Simulation summary

Compound, Space group, System, Method, Remark, Result
reaction Cu(P(CH3)3)(Cp)* → Cu(cyclo[CCHCHCHCH])(P(CH3)3)* + H* on Al/Cu-terminated θ-CuAl2(101), -, -, r2SCAN+rVV10//rev-vdW-DF2, this method puts whole depositions too far uphill; a bond is so stretched that an adsorbate may be little more than its pieces, "energy change of the surface reaction, each species adsorbed on its own -0.27 eV"
C2H6* dissociation to 2 CH3* on the Si termination of Mo5Si3(110), -, -, RPBE//rev-vdW-DF2, "the reactant is unbound in this method, so this means little", "ETS − EIS, with the adsorbed reactant as initial state 2.50 eV"
ferroelectric LiNbO3, R3c, Re_Li defect, DFT-HSE06, a charge may not be stable, "PL FWHM (300 K, hole capture, initial charge +3) 0.74 eV"
"Si(111), with one OH on each top Si atom", -, "band of the bend of OH bonded to Si (4 modes per cell) at the reacting site after the step O-H* + MoO2Cl2 → O-MoO2Cl* + HCl, 1.2 nm² cell", r2SCAN+rVV10, not checked against measurements; an idealized termination; the product may have lower forms, IR band intensity per simulation cell (electric field along the surface normal) 100 km/mol
CH3CH(CH3)OH(ads) → CH3CH(CH2)OH(ads) + H(ads) on Mo(110) at a (CH3)3CN precoverage of 2.9 nm⁻², -, surface cell area 1.75 nm², r2SCAN+rVV10//rev-vdW-DF2, the same calculation in rev-vdW-DF2 missed its lab check on clean surfaces' barriers; the clean surface's cell may differ in width, "coverage-induced shift of the transition-state energy from its clean-surface value, both relative to the gas phase 0.70 eV"
alpha-quartz SiO2, -, "Ga_Si-S_O associate, 0 charge state, S = 1/2, symmetry close to C1", DFT-HSE06, -, summed spin population Σρ(Ga) -0.01 electrons; summed spin population Σρ(O) 0.16 electrons; summed spin population Σρ(S) 0.84 electrons; summed spin population Σρ(Si) 0.01 electrons
cubic BAs, F-43m, "stretched along [111] with all other stress components relaxed to a constant 4 GPa hydrostatic pressure, stress and strain in excess of their hydrostatic values", DFT-r2SCAN, -, "lowest vibrational frequency of a small supercell strained 15% in tension (rigid translations removed, imaginary shown as negative) 4.07 THz"
amorphous indium gallium oxide with an atomic In:Ga ratio of 1:5, -, "O atom (bonded to 1 In and 2 Ga at 1.82 to 2.39 Å), undefected host, quenched structure no. 5", DFT-r2SCAN, such values missed their lab check; a learned potential made the glass, ¹⁷O quadrupole coupling constant (C_Q) 5.10 MHz; asymmetry parameter η of the electric field gradient tensor 0.68
NbAs, I41md, "free-standing 1.13 nm thick (112) film, 10 atomic layers, unlike faces with the top one Nb-terminated, with 3.2 O atoms/nm² adsorbed in an ordered layer on the top face", RPBE on rescaled r2SCAN geometries, functionals differ widely on its moments, "largest atomic moment, m_max 0.00 Bohr magnetons"
bixbyite In2O3, Ia-3, "Zn_In-Va_In associate, 6-fold O-coordinated In site (mean distance 2.18 Å) and 6-fold O-coordinated In site (mean distance 2.19 Å), total magnetic moment 2 μB for q = 0 and 1 μB for q = -1", HISS, "a lower electronic state was found; the host also self-traps holes; from an extrapolated curve; such barriers missed their lab check, and real ones can be far lower", "classical barrier to hole trapping by the defect in charge state -1, from configuration-coordinate curves 0.03 eV"
AlN(0001) surface with three F atoms per four surface Al atoms, -, "O atom (bonded to H and C, and to Al of the surface; donating an H bond to F) of intact adsorbed acetic acid, adsorbed at a surface density of 1.00 × 10¹⁴ per cm²", r2SCAN ΔSCF on r2SCAN+rVV10 geometries, "its lab check passed, but had no case like this; the slab has an unscreened polarization field; the slab's own field lowers the top's lines by roughly 0.55 eV against the substrate's; a bond of the surface opens", "O 1s BE (vs. E_vac of the adsorbate-free surface, one-point calibration to experiment) 541.33 eV"
amorphous InGaZnO4 surface model (OH coverage = 6.9 nm⁻²), -, "band of the symmetric C-H stretch of CH3 bonded to Sn (3 modes per cell) at the reacting site before the step O-SnMe3* + H2O → O-SnMe2(OH)* + CH4 (earlier: SnMe4 binds at O-H and loses Me as CH4), cell area 1.2 nm²", rev-vdW-DF2, "not checked against measurements; one small patch, and a learned potential made the glass", IR band intensity per simulation cell (electric field along the surface normal) 8.9 km/mol